[DFT (r2SCAN)] Sc4Zn2InGa [R-3m, no. 166]: ħω_p = 2.79 eV, rms band velocity at the Fermi level = 2.85 ×10⁵ m/s, ρ0 × λ = 20.2 ×10⁻¹⁶ Ω m², ħω_p,min = 2.56 eV, maximum plasma frequency = 2.90 eV, ρλ product along the best axis = 18.8 ×10⁻¹⁶ Ω m²
[r²SCAN+rVV10] Tl2PbCeS4 [P2/m]: formation enthalpy = -1.11 eV/atom
[DFT (r2SCAN)] Hf3SnC2 MAX phase: ħω_p = 4.67 eV, rms band velocity at the Fermi level = 7.03 ×10⁵ m/s, ρ0 × λ = 17.5 ×10⁻¹⁶ Ω m², ħω_p,min = 4.08 eV, maximum plasma frequency = 4.94 eV, ρλ product along the best axis = 16.5 ×10⁻¹⁶ Ω m²
[r²SCAN+U] Na2Ce2Cl7 [Imm2, no. 44]: shortest Na–Cl bond length = 2.79 Å, shortest Ce–Cl bond length = 2.85 Å
[hybrid DFT (HSE06)] Li3LaAs2 [P-3m1, no. 164]: calculated Eg = 0.87 eV
[r²SCAN+rVV10] ilmenite TiSnO3: electric field gradient Vzz at O = 5.05 ×10²¹ V/m², (Vxx − Vyy)/Vzz at the O site = 0.30, magnitude of CQ(O) = 3.13 MHz, highest O NQR frequency = 0.922 MHz
[r²SCAN+U] Na2CdUCl8 [P2/m]: VB effective density of states at 300 K = 9.8e+20 cm⁻³, VB1–VB2 splitting in the spin channel of the VBM = 0.00 eV, energy offset to the valence-band maximum of the other spin channel = 0.87 eV
[DFT (r2SCAN)] Ni2VS4 [Imma, no. 74]: formation enthalpy = -0.74 eV/atom
[DFT (r2SCAN)] CaZrMn4Si4 [P4/mmm, no. 123]: magnitude of CQ(Zr) = 18.2 MHz, highest Zr NQR frequency = 5.47 MHz, electric field gradient Vzz at Mn = 1.86 ×10²¹ V/m², (Vxx − Vyy)/Vzz at the Mn site = 0.30, magnitude of CQ(Mn) = 14.8 MHz, highest Mn NQR frequency = 4.37 MHz
[DFT (r2SCAN)] YCuAg [C2/m, no. 12]: volume = 19.6 Å^3/atom
[DFT (r2SCAN)] Au5Zn2In [Cmmm]: average Bader volume of Au = 19.8 Å^3, average Bader volume of Zn = 11.5 Å^3, average Bader volume of In = 16.0 Å^3
[hybrid DFT (HSE06)] Tl3PaPu3S8 [R-3m, no. 166]: calculated Eg = 1.81 eV
[DFT (r2SCAN)] CaAg4Au [F-43m, no. 216]: imaginary part of the interband dielectric function at 3 eV = 4.6, imaginary part of the interband dielectric function at 5 eV = 2.9
[DFT (r2SCAN)] CaLaCuSeS2 [Cmcm, no. 63]: electron mass parallel to the a-axis = 0.48 m₀, electron effective mass along c = 1.2 m₀, electron effective mass along b = 2.0 m₀
[DFT (r2SCAN)] La2Pt3Zn4In [P-4m2, no. 115]: La 5d PDOS per atom integrated over occupied states = 2.3, occupied La 5d band centre relative to EF = -2.69 eV, La 4f PDOS per atom integrated over occupied states = 0.2, occupied La 4f band centre relative to EF = -2.00 eV, Pt 5d PDOS per atom integrated over occupied states = 9.2, occupied Pt 5d band centre relative to EF = -3.32 eV
[DFT (r2SCAN)] Pd7Bi2Se2 [C2/m, no. 12]: hyperbolic bandwidth = 0.00 eV, average imaginary part of the interband relative permittivity (800–2500 nm) = 32
[DFT (r2SCAN)] Ba2RhO3F [P4/nmm, no. 129]: 11 component of the elastic stiffness tensor in Voigt notation = 216 GPa, 12 component of the elastic stiffness tensor in Voigt notation = 49.2 GPa, 13 component of the elastic stiffness tensor in Voigt notation = 63.0 GPa, 33 component of the elastic stiffness tensor in Voigt notation = 120 GPa, 44 component of the elastic stiffness tensor in Voigt notation = 28.8 GPa, 66 component of the elastic stiffness tensor in Voigt notation = 49.3 GPa
[DFT (r2SCAN)] Ba3Sr4Ag [P4/mmm, no. 123]: formation enthalpy = -0.06 eV/atom
[r²SCAN+rVV10 shifted to the HSE06 gap] PbO [Cmce, no. 64]: calculated offset of the absorption onset above the band gap = 0.25 eV, photon energy at which the direct absorption coefficient reaches 10 μm⁻¹ = 3.14 eV, α_direct at λ = 589 nm = 0.00 per μm, ideal PCE at 0.5 μm absorber thickness (direct transitions only) = 6.3 %
[DFT (r2SCAN)] CuAuZn2 [Pmmn, no. 59]: average Bader volume of Cu = 12.5 Å^3, average Bader volume of Au = 20.0 Å^3, average Bader volume of Zn = 11.9 Å^3
[r²SCAN shifted to the HSE06 gap] Rb3B6O10Br [R3m, no. 160]: photon energy at which the direct absorption coefficient reaches 1 μm⁻¹ = 6.60 eV, calculated offset of the absorption onset above the band gap = 0.04 eV, photon energy at which the direct absorption coefficient reaches 10 μm⁻¹ = 7.56 eV, α_direct at λ = 589 nm = 0.00 per μm, ideal PCE at 0.5 μm absorber thickness (direct transitions only) = 0.0 %
[DFT (r2SCAN)] D022 TaAl3: average Bader volume of Ta = 24.1 Å^3, average Bader volume of Al = 12.8 Å^3
[DFT (r2SCAN)] AuInSn [P4_2/mmc, no. 131]: DOS at EF = 0.34 per eV per atom
[DFT (r2SCAN)] Rb4CdV5O15Cl [P4, no. 75]: bandgap pressure coefficient αP = 9.3 meV/GPa, calculated slope of Eg versus the natural logarithm of volume = -0.27 eV, calculated rate of change of the minimum vertical gap with the natural logarithm of volume = 0.01 eV, hydrostatic bulk modulus = 29.2 GPa